crystal  space group  system  theory  remark  result
ordered W0.25Mo0.75Te2  #44  neutral native Mo interstitial, cell size N_atoms = 24  rev-vdW-DF2  -  computed gap between filled and empty levels 0.000 eV
Ti3Al  #194  neutral interstitial H atom, cell size N_atoms = 24  DFT (PBE)  -  computed gap between filled and empty levels 0.000 eV
CuGaSSe  I212121  Hg substituting for Ga, 1 in 8  DFT-LDA  -  computed gap between filled and empty levels 0.000 eV
HfS2  -  Sb at the S position in a sheet, Sb doping level: 7.14%  HSE06 hybrid DFT  -  computed gap between filled and empty levels 0.000 eV; largest spin moment on one atom 0.297 μB
laitakarite (Bi4Se3)  R-3m  -  HSE03  -  computed gap between filled and empty levels 0.155 eV
ordered Si0.5Ge0.5  #164  -  GFN1-xTB (tight binding)  -  computed gap between filled and empty levels 0.000 eV
ordered InSb0.75P0.25  #215  -  DFT-LDA  -  computed gap between filled and empty levels 0.000 eV
Al2NP  #160  -  HSE06 hybrid DFT  -  computed gap between filled and empty levels 0.145 eV
Zn2SSe  P3m1  P substituting for Se (site 3 of 3), 16.7% P  AM05  -  computed gap between filled and empty levels 0.000 eV
TlGa3Ge4Te4  #1  -  PBE+D3  -  computed gap between filled and empty levels 0.000 eV
Cu2ZnSnS4  #82  Mn at the Cu position (site 2 of 2), 25% Mn-doped, under -0.8% (001) epitaxial strain  DFT (PBEsol)  -  computed gap between filled and empty levels 0.000 eV
zincblende SnC  -  B at the C position, B doping level: 12.5%  DFT (PBEsol)  -  computed gap between filled and empty levels 0.000 eV
ordered Cd0.625Hg0.25Zn0.125Se  #8  -  DFT (PBEsol)  -  computed gap between filled and empty levels 0.140 eV
ordered Ge0.75Si0.25  #115  neutral vacant Ge site (next to 2 Ge and 2 Si), cell size N_atoms = 32  HSEsol  doubtful: the moment doesn't fit the electron count, so bands are partly filled on this k-mesh  computed gap between filled and empty levels 0.000 eV; net spin moment of the cell 0.516 μB; largest spin moment on one atom 0.072 μB
ordered Ba1.5Sr1.5PbO  #115  Ca at the Sr position (12-fold site), Ca doping level: 8.33%  PBEsol+D3(BJ)  -  computed gap between filled and empty levels 0.033 eV
GaIn2P2As  #156  Pb at the Ga position, 1 of 4 replaced  PBE+D3(BJ)  -  computed gap between filled and empty levels 0.000 eV
AgP2  #14  neutral native Ag interstitial, cell size N_atoms = 24  PBE+D3  -  computed gap between filled and empty levels 0.000 eV
α-NaS  -  Br at the S position (site 2 of 2), Br doping level: 16.7%  HSE03  -  computed gap between filled and empty levels 0.000 eV
PbSnSeTe  #160  Cl at the Se position, Cl doping level: 25%  revTPSS  -  computed gap between filled and empty levels 0.000 eV
ordered WS1.5Se0.5  #156  Fe at the W position (next to 6 S), 1-in-8 doping, with +1% equibiaxial strain parallel to (0001)  HSE06 hybrid DFT  -  computed gap between filled and empty levels 0.022 eV; net spin moment of the cell 2 μB; largest spin moment on one atom 2.968 μB
MgZn2O3  #156  Mn at the Zn position (site 1 of 4), 1 of 12 replaced  PBEsol0  -  computed gap between filled and empty levels 2.622 eV; net spin moment of the cell 5 μB; largest spin moment on one atom 4.470 μB
ordered Ge0.6Si0.4  #166  neutral vacant Ge site (next to 4 Si), cell size N_atoms = 30  DFT (PBEsol)  doubtful  computed gap between filled and empty levels 0.000 eV
ordered W0.5Mo0.5Te2  #164  neutral native W interstitial, cell size N_atoms = 36  rev-vdW-DF2  -  computed gap between filled and empty levels 0.000 eV
Al7SnSe6S2  P3m1  close pair  r2SCAN+rVV10  -  computed gap between filled and empty levels 0.000 eV